Formula  Symmetry  Case  Theory  Calculated occupied-unoccupied gap [eV]
In3AlNP3  Amm2, no. 38  Ge_Al defect, with 25% germanium  LDA  0.000
SiGe  R3m, no. 160  B_Si defect (next to 3 Ge and 1 Si), +2.4% (0001) biaxial strain ({111} of the parent cubic lattice), 1 out of 16 replaced  r2SCAN+rVV10  0.000
calcium hexaboride (CaB6)  Pm-3m, no. 221  -  PBE+D3(BJ)  0.086
Ga2PAs  R3m, no. 160  Si_P defect (site 2 of 2), with 25% silicon  PBE  0.000